{"formula": "Nb₃CN₂", "sg": "P6̄m2, hexagonal", "case": "(112̄0)-oriented surface, t_film = 4.5 Å", "xc": "DFT-PBE", "E_vac − E_F [eV]": 3.8}